compound & symmetry & case & method & remark & electron effective mass [mₑ] \\
\hline
Ag3NbS2Se2 & Cmm2 & - & vdW-DF-C09 & doubtful & 1.26 \\
C2H5F6N2Sb & P21/c & - & r2SCAN+D3(BJ) & - & 1.21 \\
Rb2KI3Br6 & C2/m & - & PBEsol+D3(BJ) & - & 0.73 \\
C10F8 & P21/c & +0.8% uniaxial strain along [010] & rVV10 & doubtful & 6.83 \\